Simulation summary

When a (110) film of RuNi2Cu2Al5 (about 8 Å thick (on the ordered crystal's own axes), with Pt for the outermost Al) is calculated with hybrid DFT (HSE06), the average DOS within approximately ±0.2 eV of the Fermi level is 0.388 states/eV per atom.
When a (100) film of CeCoGeH (about 10 Å thick, with Sm for the outermost Ce) is calculated with DFT (PBEsol), the average DOS within approximately ±0.2 eV of the Fermi level is 1.603 states/eV per atom, the spin polarization near EF is 52.82 % and the largest single-site spin moment (m_max) is 5.363 μB.
We ran DFT (r2SCAN) on a (101̄0)-oriented trigonal Bi₂Hg surface (space group P3̄m1, #164) (7.8 Å film) (remark: doubtful) and found that its average DOS within approximately ±0.2 eV of the Fermi level is 0.475 states/eV per atom.
We ran DFT (r2SCAN) on TiNbMo4 (space group Cmmm) and found that its average DOS within approximately ±0.2 eV of the Fermi level is 0.560 states/eV per atom.
When the (11-20) surface of AuSn2Sb (space group R3m) (6.2 Å film) is calculated with HSEsol (remark: doubtful), the average DOS within approximately ±0.2 eV of the Fermi level is 0.344 states/eV per atom.
We ran HSE03 on a (1 0 0)-oriented monoclinic Al₇Mg₂Ca₃ surface (space group C2/m, #12) (13.8 Å film) and found that its average DOS within approximately ±0.2 eV of the Fermi level is 0.377 states/eV per atom.
We ran WC on a (0 1 0)-oriented monoclinic PdFeSb₄ surface (space group P2₁/c, #14) (9.5 Å film) (remark: doubtful: the cells may differ in a second way, such as a distortion that only some of them made, so their differences needn't come from the stated change) and found that its average DOS within approximately ±0.2 eV of the Fermi level is 0.638 states/eV per atom.
When a (1 0 0)-oriented tetragonal WNb₂Si₂ surface (space group P4/mbm, #127) (9.8 Å film) is calculated with BEEF-vdW, the average DOS within approximately ±0.2 eV of the Fermi level is 0.551 states/eV per atom.